Calculated properties

HSE06 hybrid DFT run on ZnSe, interstitial oxygen (remark: a lower state may be missing; the host's gap may be too narrow; this method missed its lab check) finished: (0/2-) transition level above the valence band = 1.67 eV, (0/2-) transition level below the conduction band = 0.75 eV
r2SCAN meta-GGA run on C (No. 227), substitutional aluminum atom neighboring interstitial hydrogen, lowest formation energy configuration for each q (remark: the pair may not be bound) finished: (-/2-) double acceptor level above the valence band = 4.35 eV, ∂(ε(-1/-2) − E_VBM)/∂P = 4 meV/GPa, pressure coefficient of the energy separation from the (-1/-2) level up to the CBM = 1 meV/GPa
HSE06 hybrid DFT run on CuAu-I ordered In0.5Ga0.5As, technetium-for-gallium substitution, N↑ − N↓ equivalent to 1 μB at q = +1 and 0 μB at q = 0 finished: (+/0) donor level above the valence band = 0.26 eV, (+/0) donor level below the conduction band = 0.37 eV
r2SCAN+rVV10+SOC run on Sb on W's site in free-standing monolayer 2H-WSe2 (remark: such values missed their lab check) finished: (+/0) donor level above the valence band = -0.16 eV, (+/0) donor level below the conduction band = 1.57 eV, absolute (+1/0) transition level (vacuum level = 0) = -5.25 eV, (0/-) acceptor level above the valence band = 0.67 eV, (0/-) acceptor level below the conduction band = 0.74 eV, absolute (0/-1) transition level (vacuum level = 0) = -4.42 eV
HSE06 hybrid DFT run on YAG (Y3Al5O12), sodium-for-yttrium substitution (remark: the host's gap may be too narrow) finished: (-/2-) double acceptor level above the valence band = 1.36 eV, (-/2-) double acceptor level below the conduction band = 4.94 eV
rev-vdW-DF2 run on F substituting for S in free-standing monolayer 1T-ZrS2 (remark: a shallow level, mostly set by the cell's size; depends on the cell's size; such values missed their lab check) finished: (+/0) donor level above the valence band = 0.96 eV, (+/0) donor level below the conduction band = 0.17 eV, absolute (+1/0) transition level (vacuum level = 0) = -5.63 eV
r2SCAN+rVV10+SOC run on germanium ad-atom on a single freestanding sheet of 2H-phase WS2 (remark: such values missed their lab check) finished: (2+/+) double donor level above the valence band = -0.42 eV, (2+/+) double donor level below the conduction band = 2.13 eV, absolute (+2/+1) transition level (vacuum level = 0) = -6.14 eV, (+/0) donor level above the valence band = 0.50 eV, (+/0) donor level below the conduction band = 1.21 eV, absolute (+1/0) transition level (vacuum level = 0) = -5.22 eV
G0W0 from r2SCAN + r2SCAN relaxation energies run on 3C-SiC (No. 216), calcium-for-carbon substitution (remark: an unsure finite-size correction; not converged with the cell's size; not checked against measurements) finished: (4+/3+) transition level above the valence band = 0.29 eV, (3+/2+) triple donor level above the valence band = 0.93 eV
DD-RSH-CAM run on zircon-type HfSiO4, germanium-for-hafnium substitution (remark: the carriers may be the host's own; a charge may not be stable) finished: (2+/0) transition level above the valence band = 1.78 eV, (2+/0) transition level below the conduction band = 7.08 eV
r2SCAN with HSE06 band edges run on tetragonal BaTiO3 (P4mm), interstitial Mo (remark: the perfect host is probably unstable at 0 K; a lower state may be missing; less sure for a partly filled d or f shell; a charge may not be stable; the host's gap is unsure) finished: (4+/3+) transition level above the valence band = 2.17 eV, (4+/3+) transition level below the conduction band = 1.13 eV, (3+/2+) triple donor level above the valence band = 2.38 eV, (3+/2+) triple donor level below the conduction band = 0.92 eV
HSE06 hybrid DFT run on ordered Ga0.125Al0.875N (No. 8), molybdenum-for-gallium substitution, alloy with an ordered atomic arrangement (remark: less sure for a partly filled d or f shell; the host's gap may be too narrow) finished: (0/-) acceptor level above the valence band = 4.19 eV, (0/-) acceptor level below the conduction band = 1.03 eV
dielectric-dependent range-separated hybrid r2SCAN run on F on Se's site in free-standing monolayer InSe (remark: such values missed their lab check) finished: (+/0) donor level above the valence band = 1.90 eV, (+/0) donor level below the conduction band = 1.28 eV, absolute (+1/0) transition level (vacuum level = 0) = -5.04 eV, (0/-) acceptor level above the valence band = 2.29 eV, (0/-) acceptor level below the conduction band = 0.89 eV, absolute (0/-1) transition level (vacuum level = 0) = -4.65 eV
DD-RSH-CAM run on Ta3N5 (No. 63), interstitial copper (remark: a lower state may be missing; less sure for a partly filled d or f shell; this method missed its lab check) finished: (2+/+) double donor level above the valence band = 1.08 eV, (2+/+) double donor level below the conduction band = 1.22 eV
dielectric-dependent range-separated hybrid r2SCAN run on Au substituting for Se in free-standing monolayer 1T-PtSe2 (remark: such values missed their lab check) finished: (+/0) donor level above the valence band = 1.30 eV, (+/0) donor level below the conduction band = 1.17 eV, absolute (+1/0) transition level (vacuum level = 0) = -5.14 eV, (0/-) acceptor level above the valence band = 2.03 eV, (0/-) acceptor level below the conduction band = 0.44 eV, absolute (0/-1) transition level (vacuum level = 0) = -4.41 eV
dielectric-dependent range-separated hybrid r2SCAN run on same-plane divacancy V_2Se in freestanding 1L-SnSe (puckered phase) (remark: such values missed their lab check) finished: (+/0) donor level above the valence band = 0.78 eV, (+/0) donor level below the conduction band = 1.41 eV, absolute (+1/0) transition level (vacuum level = 0) = -4.30 eV
DD-r2SCAN run on tetragonal rutile SnO2, nitrogen-for-oxygen substitution neighboring a nitrogen-for-oxygen substitution, lowest formation energy configuration for each q (remark: not checked against measurements) finished: (0/-) acceptor level above the valence band = 3.15 eV, ∂(ε(0/-1) − E_VBM)/∂P = 1 meV/GPa, pressure coefficient of the energy separation from the (0/-1) level up to the CBM = 53 meV/GPa
HSE06 hybrid DFT run on ZnO, silver-for-zinc substitution, N↑ − N↓ equivalent to 2 μB at q = +1 and 1 μB at q = 0 finished: (+/0) donor level above the valence band = 0.28 eV, (+/0) donor level below the conduction band = 2.26 eV
r2SCAN with HSE06 band edges + a hydrogenic model with r2SCAN's band mass run on tetragonal PbTiO3 (No. 99), sodium-for-lead substitution (remark: the host's gap is unsure; this method missed its lab check) finished: (0/-) acceptor level above the valence band = 0.01 eV, (0/-) acceptor level below the conduction band = 3.05 eV
r2SCAN with HSE06 band edges + a hydrogenic model with r2SCAN's band mass run on bixbyite In2O3, tin-for-indium substitution, 8a site, CN = 6 (O), d_avg = 2.18 Å (remark: the host's gap may be too narrow; this method missed its lab check) finished: (+/0) donor level above the valence band = 2.58 eV, (+/0) donor level below the conduction band = 0.03 eV
HSE06 hybrid DFT run on zinc-blende GaAs (F-43m), As on Ga's site next to a vacancy of Ga, in its lowest form at each charge finished: (-/2-) double acceptor level above the valence band = 1.22 eV, ∂(ε(-1/-2) − E_VBM)/∂P = 29 meV/GPa, pressure coefficient of the energy separation from the (-1/-2) level up to the CBM = 88 meV/GPa
r2SCAN meta-GGA run on monoclinic HfO2 (No. 14), molybdenum-for-hafnium substitution, lowest formation energy configuration for each q (remark: not checked against measurements) finished: (+/0) donor level above the valence band = 2.02 eV, ∂(ε(+1/0) − E_VBM)/∂P = 13 meV/GPa, pressure coefficient of the energy separation from the (+1/0) level up to the CBM = -8 meV/GPa
dielectric-dependent range-separated hybrid r2SCAN run on freestanding SnO monolayer with one Sn vacancy (remark: the defect holds the carrier little better than the perfect sheet does; the same atoms are lower as another defect; an unsure charge correction; such values missed their lab check) finished: (2+/+) double donor level above the valence band = 0.51 eV, (2+/+) double donor level below the conduction band = 5.11 eV, absolute (+2/+1) transition level (vacuum level = 0) = -6.54 eV
HISS run on zinc-blende Si0.5Ge0.5, interstitial hydrogen, ordered-alloy cell, N↑ − N↓ equivalent to 1 μB with defect charge 0 and 0 μB with defect charge -1 (remark: one charge is never the lowest (negative U); this method missed its lab check) finished: (0/-) acceptor level above the valence band = 0.36 eV, (0/-) acceptor level below the conduction band = 0.99 eV
HSE06 hybrid DFT run on beta-Ga2O3 (C2/m), interstitial C (remark: a lower state may be missing; the host's gap may be too narrow; this method missed its lab check) finished: (4+/2+) transition level above the valence band = 2.25 eV, (4+/2+) transition level below the conduction band = 1.97 eV, (2+/0) transition level above the valence band = 3.41 eV, (2+/0) transition level below the conduction band = 0.81 eV